formula, system, theory, remark, mean length of the stretching bonds [Å], Cartesian force constant between the bond's two atoms (along the bond) [eV/Å²]
α-cristobalite SiO2(101) surface with 4.9 single silanol groups per nm², "band of the O-C stretch of CH3 bonded to O (the 3rd highest in wavenumber of 3 such; one mode per cell) at the reacting site after the step O-H* + Hf(OMe)4 → O-Hf(OMe)3* + MeOH, 1.6 nm² cell", r²SCAN+rVV10, the product may have lower forms, 1.424, 20.5